Computed values

Crystal; Space group; Case; Theory; Remark; Highest Γ-point phonon frequency [1/cm]
ordered In0.5Ga0.5Bi; P3m1, No. 156; -; PBEsol; without LO-TO splitting; 174
Ca2SnSb2; Immm; -; r2SCAN; without LO-TO splitting; 189
RbCd4P2Bi; R-3m, No. 166; -; PET-MAD-S 1.6 (machine-learned potential); without LO-TO splitting; 271
Ca3Al2As4; C2/c, No. 15; biaxially strained by -1.2% in the (010) plane; PET-MAD-S 1.6 (machine-learned potential); without LO-TO splitting; 377
VCrO2; R-3m, No. 166; -; r2SCAN; "not the ground state; doubtful: it relaxed to a cell whose proportions differ from the given one's by over 8%; without LO-TO splitting"; 658
AuCu2PSe4; I-42m, No. 121; in the AgCu2PSe4 lattice; PBEsol; without LO-TO splitting; 343
CaMg2P2; P-3m1, No. 164; -2.4% [0001] uniaxial strain; r2SCAN; without LO-TO splitting; 328
Pb5SnS5Te; P3m1; -; r2SCAN; without LO-TO splitting; 243